formula	symmetry	case	functional	calculated min. direct gap [eV]
monoclinic In2SrI4	C2/m	(100)-oriented surface, d_slab = 18.2 Å	DFT-HSE06	3.235